Task: estimate the MACE-MPA-0 (machine-learned potential) result for Al3Co4Cr (space group P4/mmm, #123).
Answer: ΔHf -0.4 eV atom⁻¹

Q: What does PBEsol+DMFT give for ZnMnZr2 (space group P4/mmm, #123) (P = 7.5 GPa)?
A: The largest lasting magnetic moment of any d shell in the paramagnetic regime is 0.391 μB, the largest equal-time local magnetic moment of any d shell is 1.917 μB and the quasiparticle mass renormalisation is 1.228.

Q: What does LDA give for Mo3ReSSe7 (space group Pm, #6)?
A: The density of states within about 0.4 eV of the Fermi energy is 0.251 states/eV per atom.

Task: estimate the HSE result for BaYSe2H (space group P4/mmm).
Answer: crystal density 4.853 g cm⁻³, average nearest-neighbor distance ⟨dNN⟩ 2.668 angstrom, lattice constant a 5.542 angstrom, cell length c 4.292 angstrom and average H-site bond length (2 nearest neighbors) 2.146 angstrom

Task: estimate the mBEEF result for Hf4S4Se3Te (space group P3m1, #156) (remark: doubtful: it includes the strain energy of another functional's geometry).
Answer: ΔHf -1.5 eV atom⁻¹

Task: estimate the GGA-PBEsol result for Ni7Pd2 (space group P-31m).
Answer: ΔHf 0.1 eV atom⁻¹

Q: What does LDA give for Si2GeSn (space group Pmm2) (+3% biaxial strain in the (001) plane) (remark: without LO-TO splitting)?
A: The highest phonon wavenumber at q = 0 (without LO–TO splitting) is 421 cm⁻¹.

Task: estimate the MVS result for Ca2MnI6 (space group P-31m) (at 1 GPa).
Answer: computed bandgap energy 3.0 eV

Q: What does PBE0 give for GaInSSe (space group P6_3mc, #186)?
A: The computed bandgap energy is 2.2 eV.

Task: estimate the r²SCAN+rVV10 result for FeSbO4 (iron antimonate) (space group I4_1md, #109) (+1.2% (001) biaxial strain).
Answer: net magnetic moment μ 0.0 Bohr magnetons per atom

Task: estimate the B1WC result for NaSnBr3 (sodium tin bromide) (space group P1, #1) (ordered, space group Cm, 57% unlike pairs).
Answer: computed bandgap energy 2.6 eV

Task: estimate the r²SCAN+SOC result for Cd3Au8 (space group C2/m, #12).
Answer: density of states within about 0.4 eV of the Fermi energy 0.280 states/eV per atom